First-principles data

TiN, substitutional Lu on the Ti site, 1 in 16
functional: PBEsol+U+SOC
density of states within about 0.4 eV of the Fermi energy: 0.384 states/eV per atom

CuBO2 in I-42d, (110) surface, 6.1 Å film
functional: r2SCAN+D3(BJ)-ATM
electron affinity (EA): 3.30 eV

CrMn₂Ni₅ in I4/mmm
functional: PET-OMat-S (machine-learned potential)
elastic tensor component C44: 124.3 GPa
highest phonon frequency at q = 0 for the cell used in the calculation: 287.3 cm⁻¹
νH: 0.289
polycrystalline longitudinal elastic wave velocity vl: 5.981 km s⁻¹
S-wave velocity of the polycrystalline material: 3.258 km s⁻¹
Debye temperature ΘD from the average sound velocity: 479.1 K

In₂Al₃P₂As₃ in C2, (100) facet, 13.6 Å film
functional: HISS
electron affinity (EA): 3.24 eV

Ta₂WMn in Fm-3m, (110) facet, 8.8 Å film
functional: DFT (LDA)
calculated bandgap: 0.00 eV

Hf₃Pt₂NiAl₃ in P31m
functional: AM05
density of states within about 0.4 eV of the Fermi energy: 0.385 states/eV per atom

Nb₂PtSi₂ in P4/mbm, substitutional Au on the Pt site, 1 in 6
functional: DFT-r2SCAN
density of states within about 0.4 eV of the Fermi energy: 0.534 states/eV per atom

Ni2GaSi in P4/mmm, Pd substituting for Ni, 1 in 16
functional: DFT-r2SCAN
a-axis length: 2.799 angstrom
cell length c: 5.932 angstrom
mean dopant-site bond length (CN = 13): 2.648 angstrom
ΔV/V (per-atom volumes): 1.865 %

YRuSn3 in I4mm
functional: DFT-r2SCAN
density of states within about 0.4 eV of the Fermi energy: 0.391 states/eV per atom

CaIr₂In₇ in I4/mmm
functional: DFT-PBEsol
lowest zone-center optical phonon frequency (negative if imaginary): 46.24 cm⁻¹

Hf₆PtAl₂ in P-62m, substitutional Cd on the Al site, 1 in 6
functional: PET-OMat-S (machine-learned potential)
ΔE_sub: 1.17 eV

RbWBr6 in R-3m
functional: BEEF-vdW
mean atomic volume: 36.7 Å3/atom

InSbSe in Pm
functional: TPSSh
calculated bandgap: 1.37 eV

ZrTiSe₄ in P2/m, substitutional Bi on the Ti site, 1 in 4
functional: vdW-DF2
density of states within about 0.4 eV of the Fermi energy: 0.282 states/eV per atom

Sr2CuO3 in Immm, La substituting for Sr, 1 in 10
functional: MACE-MPA-0 (machine-learned potential)
ΔE_sub: -1.95 eV

Fe₇Pt₃Ni₂ in P2/m, substitutional W on the Fe site (site 4 of 5), 1 in 14
functional: DFT-PBEsol
ΔE_sub: -0.08 eV

V₄NiPd₂ in Cmmm
functional: DFT-PBEsol
density of states within about 0.4 eV of the Fermi energy: 1.123 states/eV per atom
highest phonon frequency at q = 0 for the cell used in the calculation: 392.8 cm⁻¹
mixing energy relative to V₄Ni₃ and V₄Pd₃ in the P6/mmm structure: 1.849 meV/atom

RbNaZnS2 in C2/c
functional: PET-MAD-S 1.6+D3(BJ) (machine-learned potential)
remark: without LO-TO splitting
ω_max(Γ): 339 cm⁻¹

NiFe in I4₁/amd, (101) facet, 12.5 Å film
functional: DFT-PBEsol
net spin moment: 1.68 μ_B/atom

Zr₄PtZn in C2/m
functional: PET-OMAD-S (machine-learned potential)
remark: without LO-TO splitting
ω_max(Γ): 221 cm⁻¹

ScHfRhZn in F-43m
functional: r2SCAN-L
density of states within about 0.4 eV of the Fermi energy: 0.669 states/eV per atom

Ti₂Cu₃Al in P6₃/mmc, (10-10) facet, 12.8 Å film
functional: DFT-r2SCAN
net spin moment: 0.50 μ_B/atom

IrSnSe₄ in C2/m, substitutional Cl on the Se site (next to 1 Ir and 2 Sn), 1 in 24
functional: rVV10
density of states within about 0.4 eV of the Fermi energy: 0.583 states/eV per atom

Ti₂Rh₃Cu in P-3m1, (10-10) facet, 3.7 Å film
functional: DFT-HSE06
calculated bandgap: 0.00 eV